With GGA-PBE, we obtain for a sheet of MgO a valence band maximum below the vacuum level of 5.34 eV.
Calculations on a 2D sheet of Ba$_3$SnO$_4$ with PW91 (remark: doubtful) yield a valence band maximum below the vacuum level of 3.37 eV.
Calculations on a 2D sheet of MoSSe (uniaxial strain ε$_{yy}$ = -0.75%, y in-plane and ⊥ shortest lattice vector) with HSE06@PBE (remark: doubtful) yield a valence band maximum below the vacuum level of 6.17 eV.
With HSE03, we obtain for a 2D sheet of MoO$_3$ (uniaxial strain ε$_{yy}$ = +1%, y in-plane and ⊥ shortest lattice vector) a valence band maximum below the vacuum level of 9.51 eV.